## gas-phase oxidative addition Ru(CH3)Cp(CO) + CH3CH2I → Ru(C2H5)(CH3)CpI(CO)
PW6B95-D3(BJ)//ωB97X-D3(BJ) results
remark: the same calculation in ωB97M-V missed its lab check on transition metals' reaction enthalpies
reaction enthalpy at 298 K: -98.0 kJ/mol

## freestanding polar orthorhombic (Pmn2_1) HfO₂ (011) slab with 5 cation layers, indexed on a 3.4 × 5.1 × 3.8 Å cell, with 2 × (O replaced by 2 F) on each face per 43 Å² cell, faces named by its polarization as cut
r2SCAN+rVV10 results
remark: not checked against measurements; the film left that phase as it relaxed, and what it became depends on the search; the k-mesh can miss a band edge
ionisation energy (polarization's positive face): 8.52 eV
ionisation energy (polarization's negative face): 8.52 eV
electron affinity (polarization's positive face): 3.60 eV
electron affinity (polarization's negative face): 3.60 eV
calculated band gap (counting any surface states): 4.9 eV

## amorphous In-Ga oxide (In:Ga = 1:5), O atom (bonded to 3 Ga; 3.83 Å from the defect) at an O vacancy (charge +2; the missing O was bonded to 1 In and 2 Ga; nearest metals Ga at 1.9 Å, In at 2.2 Å, Ga at 2.3 Å, Ga at 3.2 Å and Ga at 3.3 Å)
HSE06 on r2SCAN geometries results
remark: such values missed their lab check; a learned potential made the glass
quadrupole coupling C_Q of ¹⁷O: 6.87 MHz

## gaseous Mo(Si(OSiH3)3)(MeCp)(CH3)(CO)(NO)
ωB97X-D3(BJ) results
dipole moment: 3.55 D